Computed values

Q: What does PBE give for KRh4O8 in I4/m?
A: The computed E_g is 0.00 eV.

Task: estimate the HSE06 result for BaRhN in P63/mmc.
Answer: computed E_g 0.00 eV